{"formula": "rhombohedral BiW3Hf3Sb", "sg": "R3", "xc": "AM05", "remark": "doubtful: it includes the strain energy of another functional's geometry", "Hf3W3Sb2–Hf3W3Bi2 mixing energy (R32 endmembers as reference) [meV per atom]": 5.207}